We ran vdW-DF2 on intermetallic Ti$_{3}$VMo$_{4}$Pd$_{4}$ [I4mm, #107] and found that its electronic DOS in a window of about ±0.4 eV centered on the Fermi energy is 0.697 states/eV per atom. When MgAg2Cu [I-4m2] is calculated with DFT-r2SCAN, the electronic DOS in a window of about ±0.4 eV centered on the Fermi energy is 0.277 states/eV per atom. We ran DFT-PBEsol on a magnesium atom occupying a zinc lattice site in ZnMn$_{6}$GeN$_{2}$ [P4/mmm, #123] (1 out of 4) and found that its electronic DOS in a window of about ±0.4 eV centered on the Fermi energy is 0.798 states/eV per atom, its spin polarisation near the Fermi level is -15.16 %, its total spin moment per cell is 25.4 Bohr magnetons and its largest on-site spin moment is 1.798 Bohr magnetons. We ran r²SCAN+SOC on an antimony atom occupying a tantalum lattice site in intermetallic TaPd [P4/nmm, #129] (1 out of 16) and found that its electronic DOS in a window of about ±0.4 eV centered on the Fermi energy is 0.502 states/eV per atom. When an oxygen atom occupying a nitrogen lattice site (next to 3 Sc and 3 Ti) in Sc$_{3}$Ti$_{5}$N$_{8}$ (scandium titanium nitride) [R-3m, #166] (O doping level: 12.5%) is calculated with r²SCAN+rVV10, the electronic DOS in a window of about ±0.4 eV centered on the Fermi energy is 0.373 states/eV per atom. We ran DFT (LDA) on Hf$_{4}$Zr$_{2}$TiN$_{7}$ (hafnium zirconium titanium nitride) [R3m, #160] and found that its electronic DOS in a window of about ±0.4 eV centered on the Fermi energy is 0.338 states/eV per atom. We ran HSE12 on a tungsten atom occupying a bismuth lattice site in La$_{3}$BiO (lanthanum bismuth oxide) [R-3m, #166] (1 out of 7) and found that its electronic DOS in a window of about ±0.4 eV centered on the Fermi energy is 0.652 states/eV per atom. We ran OFR2 on intermetallic Ca$_{2}$Pt$_{3}$Sn [R-3m, #166] and found that its electronic DOS in a window of about ±0.4 eV centered on the Fermi energy is 0.440 states/eV per atom.